DFT results

1. Si(001)-(2×1):Cl with rebonded SB steps, reaction Si2H6(g) + Cl* → SiH3* + SiH3Cl(g) (exchange with a surface group; the two bonds swap partners) at a surface Si atom that is rebonded to a step, surface supercell of 4.73 nm²: HSE06-D3(BJ)//r²SCAN+rVV10 with a ωB97M-V cluster correction (remark: not checked against measurements) ΔE‡ (from the adsorbed state) 2.34 eV, ETS relative to separated reactants 1.96 eV
2. low-cristobalite SiO2(101) with 4.9 single silanol groups per square nanometre, reaction O-H* + WCl5 → O-WCl4* + HCl (first ligand exchange), surface supercell of 1.63 nm²: HSE06-D3(BJ)//r²SCAN+rVV10 with a ωB97M-V cluster correction (remark: r2SCAN+rVV10 missed its lab check on barriers; a higher saddle may lie on the way; no saddle was found) energy barrier measured from the start of the path 0.50 eV, Ea,overall incl. desorption (largest energy increase from any state to a later one) 0.50 eV